First-principles data

r2SCAN+rVV10 predicts that trigonal Cd2CaSb2 (space group P-3m1) has a mean onsite force constant of the calcium atoms of 49 N/m, a mean onsite force constant of the cadmium atoms of 62 N/m and a mean onsite force constant of the antimony atoms of 97 N/m.

r2SCAN and r2SCAN+rVV10 predicts that TlF (space group Pbcm) has a static relative permittivity of 20.

r2SCAN+rVV10 gives orthorhombic CaSrBa2Sb2O (space group Immm) (at 300 kelvin) a κph of 2.4 W/(m K), an isotopically pure κph of 2.4 W/(m K), a lattice thermal conductivity at a crystallite size of 100 nm of 1.7 W/(m K), a lattice component of thermal diffusivity of 1.9 mm²/s, a CV of 1.27 MJ/(m³ K) and a heat-capacity-weighted relative anharmonic linewidth (% of phonon frequency) of 3.9.

DFT-r2SCAN predicts that tetragonal MgF2 (space group I4_1/amd) (at 300 kelvin) has an a-axis lattice thermal conductivity of a single 100 nm grain of 14 W/(m K), a κL along b in a single 100 nm grain of 14 W/(m K) and an intragrain lattice thermal conductivity along c for a grain size of 100 nm of 7.1 W/(m K).

r2SCAN + SOC predicts that trigonal SnGaBaH (space group P3m1) (remark: The undoped crystal's own electrons and holes change the coefficient by 10 μV/K or more up to 10¹⁸ per cm³ at 600 K and up to 10¹⁹ at 900 K, and the second set's often at heavier doping and lower temperature too. Those values hang on the gap, and on giving electrons and holes the same relaxation time. r2SCAN usually makes a gap too narrow. HSE06 gives these bands a gap of 0.69 eV) has a relaxation-time-normalized electrical conductivity of the undoped crystal parallel to the a axis at 300 K of 0.00027 ×10¹⁸ per Ω m s, a relaxation-time-normalized electrical conductivity of the undoped crystal parallel to the a axis at 600 K of 0.045 ×10¹⁸ per Ω m s, a relaxation-time-normalized electrical conductivity of the undoped crystal parallel to the a axis at 900 K of 0.39 ×10¹⁸ per Ω m s, a σcc/τ at zero doping and T = 300 K of 2.4e-05 ×10¹⁸ per Ω m s, a σcc/τ at zero doping and T = 600 K of 0.0052 ×10¹⁸ per Ω m s and a σcc/τ at zero doping and T = 900 K of 0.060 ×10¹⁸ per Ω m s.

DFT-r2SCAN predicts that BaCF (space group C2/m) has a 1D u_rms(Ba) at 0 K of 0.039 Å, a 1D u_rms(C) at 0 K of 0.078 Å and a 1D u_rms(F) at 0 K of 0.070 Å.

DFT-r2SCAN predicts that monoclinic Nb2PdO6 (space group C2/c) (at 600 kelvin) has an a-axis lattice thermal conductivity of a single 100 nm grain of 1.9 W/(m K), a κL along b in a single 100 nm grain of 2.0 W/(m K) and an intragrain lattice thermal conductivity along c for a grain size of 100 nm of 4.0 W/(m K).

DFT-HSE06 gives rhombohedral BeK4As2 (space group R-3m) an ε∞ of 4.15, a real part of the refractive index of 2.04, an optical anisotropy Δn of 0.193, a sub-gap reflectivity R of 0.117 and an electronic part of the polarisability (αel) of 28.8 Å³ per formula unit.

r2SCAN+rVV10 gives monoclinic In2Ba3P4 (space group C2/c) (at 300 kelvin) a median mean free path of heat-carrying phonons of 42 nm, a median velocity of the phonons responsible for heat conduction of 2.1 km s⁻¹ and a median heat-carrier lifetime of 19 ps.

r2SCAN+U gives MnSnO3 (space group R3c) a spontaneous polarisation of 54.7 μC/cm2, an upper bound on the polarization switching barrier of 37.4 meV per atom, an upper bound to the double-well depth of the polar distortion of 37.4 meV per atom, an upper bound on the ideal switching field of 13.9 MV/cm and an energy difference ΔE (non-polar reference minus polar structure) of 37.4 meV per atom.

DFT-r2SCAN predicts that La5Ge2C2 (space group Pbam) (remark: without LO-TO splitting) has a maximum zone-center phonon frequency (no LO-TO splitting) of 1231 cm⁻¹.

r2SCAN+rVV10 gives Ba4SiAs4 (space group P-43n) (remark: without LO-TO splitting) a maximum zone-center phonon frequency (no LO-TO splitting) of 349 cm⁻¹.

DFT-r2SCAN gives monoclinic MoTmO4Cl (space group C2/m) a vibrational free energy at 50 K of 62 meV per atom, a vibrational free energy at 100 K of 59 meV per atom, a vibrational free energy at 200 K of 46 meV per atom, a vibrational free energy at 298 K of 24 meV per atom, a vibrational free energy at 600 K of -79 meV per atom and a vibrational free energy at 1000 K of -271 meV per atom.

r2SCAN+rVV10 gives trigonal In2Bi2Se5 (space group P-3m1) (remark: has imaginary modes; without LO-TO splitting) a maximum zone-center phonon frequency (no LO-TO splitting) of 174 cm⁻¹.

DFT-r2SCAN gives orthorhombic Zn3HgO4 (space group Pmn2_1) a thermal pressure slope ∂Pth/∂T along a at 300 K of 1.4 MPa/K, a thermal pressure coefficient along the b axis at 300 K of 1.3 MPa/K and a compressive thermal stress along c per unit temperature rise in a fixed cell at 300 K of 1.4 MPa/K.

r2SCAN + SOC predicts that holes in InGa2AlO6 (space group C2/c) has a maximum power factor divided by relaxation time at 300 K of 18 ×10¹⁰ W/(m K² s), a maximum power factor divided by relaxation time at 600 K of 29 ×10¹⁰ W/(m K² s) and a maximum power factor divided by relaxation time at 900 K of 31 ×10¹⁰ W/(m K² s).

DFT-r2SCAN gives monoclinic W2Gd2O9 (space group P2_1/c) (at 300 kelvin) a κ_lat (a axis) of 3.5 W/(m K), a lattice thermal conductivity along the b axis of 1.7 W/(m K) and a κL along c of 2.9 W/(m K).

r2SCAN+U gives BaLa2Cr2O7 (space group I4/mmm) a 1D u_rms(Ba) at 298 K of 0.068 Å, a 1D u_rms(La) at 298 K of 0.066 Å, a 1D u_rms(Cr) at 298 K of 0.054 Å and a 1D u_rms(O) at 298 K of 0.083 Å.

DFT-r2SCAN predicts that rhombohedral Ca3GeN3 (space group R-3) (at 600 kelvin) has a κ_lat (a axis) of 3.6 W/(m K), a lattice thermal conductivity along the b axis of 3.6 W/(m K) and a κL along c of 3.2 W/(m K).

DFT-r2SCAN predicts that tetragonal Ta2Ca3O8 (space group I4_1/a) (at 600 kelvin) has a κ_lat (a axis) of 1.5 W/(m K), a lattice thermal conductivity along the b axis of 1.5 W/(m K) and a κL along c of 1.6 W/(m K).

DFT-r2SCAN predicts that monoclinic SnSi2S6 (space group C2/c) (at 600 kelvin) has a phonon frequency below which 50% of the heat is carried for a grain size of 100 nm of 39 cm⁻¹ and a phonon frequency below which 90% of the heat is carried for a grain size of 100 nm of 138 cm⁻¹.

DFT-r2SCAN predicts that alpha-BiB3O6 (space group C2) (remark: signs depend on the cell's orientation) has an e34 component of the piezoelectric stress tensor of -0.54 C/m² and an e36 component of the piezoelectric stress tensor of -0.33 C/m².

r2SCAN+rVV10 gives CuGaBrCl3 (space group P1) a Cu-projected mean phonon frequency of 96 cm⁻¹, a Ga-projected mean phonon frequency of 191 cm⁻¹, a Br-projected mean phonon frequency of 117 cm⁻¹ and a Cl-projected mean phonon frequency of 186 cm⁻¹.

DFT-r2SCAN gives orthorhombic AgYSeS (space group Cmm2) a 1D u_rms(Ag) at 298 K of 0.155 Å, a 1D u_rms(Y) at 298 K of 0.095 Å, a 1D u_rms(Se) at 298 K of 0.101 Å and a 1D u_rms(S) at 298 K of 0.100 Å.